Calculated properties

- gas-phase reaction Hf(CH3)2Cp2 + Si(CH3)(OSiH3)3 → Hf(CH3)3Cp + Si(OSiH3)3(cyclo[CHCHCHCHCH]), second reactant: a molecular model of a methyl; surface modeled: a low-k organosilicate: PW6B95-D3(BJ)//ωB97X-D3(BJ) (remark: not checked against measurements; DFT didn't confirm the whole path; part of the path wasn't followed, so the barrier may be higher) transition-state enthalpy at 298 K (relative to the separated reactants, singlet path) 252.2 kJ/mol
- reaction of Ta(OH)<sub>3</sub>Br<sub>2</sub> with H<sub>2</sub>O to form Ta(OH)<sub>4</sub>Br and HBr in the gas phase: ωB97M-V//ωB97X-D3(BJ) (remark: this method missed its lab check on activation energies) transition-state enthalpy at 298 K (relative to the separated reactants, singlet path, step 2 of 2) -19.6 kJ/mol
- the gas-phase oxygen transfer Ru(CH3)Cp(CO) + N2O → RuO(CH3)Cp(CO) + N2: PBE0-D3(BJ)//ωB97X-D3(BJ) (remark: the same calculation in ωB97M-V missed its lab check on activation energies; one step's saddle wasn't found in DFT; a far lower saddle may exist) transition-state enthalpy at 298 K (relative to the separated reactants, triplet path, step 1 of 2) 124.6 kJ/mol
- the gas-phase ligand exchange WHCl5 + BH3 → WH2Cl4 + BH2Cl: ωB97M-V//ωB97X-D3(BJ) (ωB97X-V for some structures) (remark: not checked against measurements) transition-state enthalpy at 298 K (relative to the separated reactants, singlet path, step 2 of 2) -68.0 kJ/mol